Calculated properties

gaseous InMe3(PMe3), name: trimethyl(trimethylphosphine)indium | binary-encounter-Bethe (BEB) theory on G0W0 levels//ωB97X-D3(BJ) (remark: this method missed its lab check) | peak total electron-impact ionization cross section 28.8 Å²
gaseous TiCl2(OH), name: dichloro(hydroxo)titanium | binary-encounter-Bethe (BEB) theory on G0W0 levels//ωB97X-D3(BJ) (remark: not checked against measurements) | peak total electron-impact ionization cross section 12.5 Å² | electron energy at the peak of the ionization cross section 74 eV
gaseous Ru(dmae)2, name: bis(2-dimethylaminoethoxo)ruthenium | binary-encounter-Bethe (BEB) theory on G0W0 levels//ωB97X-D3(BJ) (remark: not checked against measurements; a ground state's spin is unsure) | peak total electron-impact ionization cross section 41.5 Å² | electron energy at the peak of the ionization cross section 74 eV
gaseous Hf(OiPr), name: isopropoxohafnium | binary-encounter-Bethe (BEB) theory on G0W0 levels//ωB97X-D3(BJ) (remark: not checked against measurements) | peak total electron-impact ionization cross section 17.3 Å² | electron energy at the peak of the ionization cross section 64 eV
gaseous HfF3(OH), name: trifluoro(hydroxo)hafnium | binary-encounter-Bethe (BEB) theory on G0W0 levels//ωB97X-D3(BJ) (remark: not checked against measurements) | peak total electron-impact ionization cross section 9.17 Å² | electron energy at the peak of the ionization cross section 108 eV
gaseous BMe3(NMe3), name: trimethyl(trimethylamine)boron | binary-encounter-Bethe (BEB) theory on G0W0 levels//ωB97X-D3(BJ) (remark: this method missed its lab check) | peak total electron-impact ionization cross section 24.0 Å²
gaseous Si(NH2)4, name: tetraaminosilane | binary-encounter-Bethe (BEB) theory on G0W0 levels//ωB97X-D3(BJ) (remark: this method missed its lab check) | peak total electron-impact ionization cross section 14.5 Å²
gaseous RuI(CO)4, name: tetracarbonyliodoruthenium | binary-encounter-Bethe (BEB) theory on G0W0 levels//ωB97X-D3(BJ) (remark: not checked against measurements) | peak total electron-impact ionization cross section 22.7 Å² | electron energy at the peak of the ionization cross section 78 eV
gaseous Pt(acac)2, name: bis(acetylacetonato)platinum | binary-encounter-Bethe (BEB) theory on G0W0 levels//ωB97X-D3(BJ) (remark: not checked against measurements) | peak total electron-impact ionization cross section 40.2 Å² | electron energy at the peak of the ionization cross section 78 eV
gaseous AlMe2(NSi2H6), name: (disilylamido)dimethylaluminium | binary-encounter-Bethe (BEB) theory on Hartree-Fock orbitals with an ωB97M-V threshold (remark: this method missed its lab check) | peak total electron-impact ionization cross section 18.6 Å²
gaseous AsOBr, name: bromooxoarsenic | binary-encounter-Bethe (BEB) theory on G0W0 levels//ωB97X-D3(BJ) (remark: this method missed its lab check) | peak total electron-impact ionization cross section 9.22 Å²
gaseous Nb(SiH3)Cl4, name: tetrachloro(silyl)niobium | binary-encounter-Bethe (BEB) theory on G0W0 levels//ωB97X-D3(BJ) (remark: not checked against measurements) | peak total electron-impact ionization cross section 22.9 Å² | electron energy at the peak of the ionization cross section 66 eV